Task: estimate the PBEsol result for the (100) face of PtTe5 [P2/m] (t_film = 20.4 Å).
Answer: average DOS within approximately ±0.2 eV of the Fermi level 0.456 states/eV per atom

Task: estimate the r²SCAN-L result for PdAg3 [P63/mmc].
Answer: average DOS within approximately ±0.2 eV of the Fermi level 0.284 states/eV per atom

Q: What does LDA give for a 2D sheet of PtPd2Te3Se3 [R3] (2L) (remark: doubtful)?
A: The average DOS within approximately ±0.2 eV of the Fermi level is 0.253 states/eV per atom.

Q: What does BEEF-vdW give for the (101) surface of Ca4AlSn3 [I4/mcm] (13.3 Å film)?
A: The average DOS within approximately ±0.2 eV of the Fermi level is 0.314 states/eV per atom.

Task: estimate the r²SCAN+SOC result for the (100) surface of Au2Ag2SnBi [I4mm] (8.3 Å film).
Answer: average DOS within approximately ±0.2 eV of the Fermi level 0.407 states/eV per atom

Task: estimate the r²SCAN+D4 result for the (100) surface of SrIn8 [I4/mmm] (14.7 Å film) (remark: doubtful).
Answer: average DOS within approximately ±0.2 eV of the Fermi level 0.347 states/eV per atom

Task: estimate the r²SCAN+SOC result for BaMg2Si2 [I4/mmm].
Answer: average DOS within approximately ±0.2 eV of the Fermi level 0.169 states/eV per atom

Q: What does LDA give for the (010) face of Zr2ZnAl [Amm2] (t_film = 8.4 Å)?
A: The average DOS within approximately ±0.2 eV of the Fermi level is 1.247 states/eV per atom.

Q: What does r2SCAN give for the (010) face of Y2Rh2In [Immm] (t_film = 11.6 Å)?
A: The average DOS within approximately ±0.2 eV of the Fermi level is 0.634 states/eV per atom.

Q: What does rev-vdW-DF2 give for the (100) surface of LaPd2GaGe [P4/nmm] (8.6 Å film)?
A: The average DOS within approximately ±0.2 eV of the Fermi level is 0.582 states/eV per atom.

Task: estimate the HSE06 result for the (010) face of Mg2PdAu6 [C2/m] (t_film = 3.9 Å).
Answer: average DOS within approximately ±0.2 eV of the Fermi level 0.309 states/eV per atom

Q: What does HSE06 give for the (110) face of TiRuRhAl [F-43m] (t_film = 8.5 Å)?
A: The average DOS within approximately ±0.2 eV of the Fermi level is 0.315 states/eV per atom.

Task: estimate the r²SCAN+D3(BJ)+SOC result for Zr3Ti2N5 [Immm].
Answer: average DOS within approximately ±0.2 eV of the Fermi level 0.352 states/eV per atom

Task: estimate the PBEsol result for Sc2RuCo [Fm-3m].
Answer: average DOS within approximately ±0.2 eV of the Fermi level 0.606 states/eV per atom and mean Fermi velocity ⟨v_F⟩ 5.357 10⁵ m/s

Task: estimate the BEEF-vdW result for ScZnIn [P63mc].
Answer: average DOS within approximately ±0.2 eV of the Fermi level 0.262 states/eV per atom

Task: estimate the N12 result for the (10-10) face of YAu4Zn3 [R-3m] (t_film = 6.4 Å).
Answer: average DOS within approximately ±0.2 eV of the Fermi level 0.414 states/eV per atom